Calculated properties

| Compound | Symmetry | Functional | Remark | Result |
|---|---|---|---|---|
| Ni5Ir | P-62m | r2SCAN | - | relative change in cell parameter a (%) for a relative volume change of 1% 0.33; percent c-axis strain at 1% volumetric strain 0.34 |
| Sn2MgLa | I-42m | r2SCAN | - | relative change in cell parameter a (%) for a relative volume change of 1% 0.33; percent c-axis strain at 1% volumetric strain 0.34 |
| ZnBaSi | P6_3/mmc | r2SCAN | - | relative change in cell parameter a (%) for a relative volume change of 1% 0.31; percent c-axis strain at 1% volumetric strain 0.38 |
| Al2Ca3Si2 | Immm | r2SCAN | - | relative change in cell parameter a (%) for a relative volume change of 1% 0.25; axial strain ε_b (%) at a volume strain of 1% 0.48; percent c-axis strain at 1% volumetric strain 0.28 |
| Gd2S3-type Y2O3 | Pnma | r2SCAN | - | relative change in cell parameter a (%) for a relative volume change of 1% 0.27; axial strain ε_b (%) at a volume strain of 1% 0.23; percent c-axis strain at 1% volumetric strain 0.50 |
| In4Ba | I4/mmm | r2SCAN | In frozen waves, with the same functional and other k-points, the mode nearest to the one at 1i cm⁻¹ lies at 10, so that frequency is doubtful | relative change in cell parameter a (%) for a relative volume change of 1% 0.38; percent c-axis strain at 1% volumetric strain 0.24 |
| Sb2Te5 | C2/m | r2SCAN+rVV10 | - | relative change in cell parameter a (%) for a relative volume change of 1% 0.43; axial strain ε_b (%) at a volume strain of 1% -0.01; percent c-axis strain at 1% volumetric strain 0.34 |
| Be2ZnSe3 | Cc | r2SCAN | - | relative change in cell parameter a (%) for a relative volume change of 1% 0.33; axial strain ε_b (%) at a volume strain of 1% 0.33; percent c-axis strain at 1% volumetric strain 0.34 |
| BeCu2GeSe4 | I-42m | r2SCAN | - | relative change in cell parameter a (%) for a relative volume change of 1% 0.35; percent c-axis strain at 1% volumetric strain 0.29 |
| olivine-type SnMg2S4 | - | r2SCAN | - | relative change in cell parameter a (%) for a relative volume change of 1% 0.39; axial strain ε_b (%) at a volume strain of 1% 0.39; percent c-axis strain at 1% volumetric strain 0.23 |
| RhFe3Zn2O8 | R-3m | r2SCAN+U | - | relative change in cell parameter a (%) for a relative volume change of 1% 0.33; percent c-axis strain at 1% volumetric strain 0.34 |
| SnPtSc | P-62m | r2SCAN | - | relative change in cell parameter a (%) for a relative volume change of 1% 0.17; percent c-axis strain at 1% volumetric strain 0.66 |